First-principles data

gas-phase dissociative electron attachment e⁻ + TiF4(py) → TiF3(py)⁻ + F, py: pyridine
functional: B2GP-PLYP-D3(BJ)//ωB97X-D3(BJ)
remark: not checked against measurements; a ground state's spin is unsure
thermodynamic threshold energy at 0 K: 4.42 eV

isolated neutral V–Te atom pair, lowest electronic state found, relative to the separate atoms
functional: scalar-relativistic CCSD(T)
remark: not checked against measurements
E$_{int}$ at R = 0.9 Å: 259.4 eV
E$_{int}$ at R = 1 Å: 173.1 eV
E$_{int}$ at R = 1.1 Å: 114.9 eV
E$_{int}$ at R = 1.2 Å: 74.84 eV
E$_{int}$ at R = 1.3 Å: 49.38 eV
E$_{int}$ at R = 1.4 Å: 32.31 eV

gaseous SnHEt2⁻, singlet, anion of: diethylhydridotin
functional: ωB97X-D3(BJ)
ZPE correction: 3.651 eV

asymmetric 44.4° grain boundary (1 -11 5)/(-1 -1 1) (Σ21) in fluorite NiSi2
functional: RPBE
remark: not checked against measurements
GBE: 0.88 J m-2